## S6 Se1 Sn4 Te1 (space group R3m)
DFT-HSE06 results
alloy formation enthalpy from the R3̄m parent compounds Sn₂SeS₃ and Sn₂TeS₃: 3.933 meV/atom
directionally averaged hole effective mass (harmonic mean): 0.938 m₀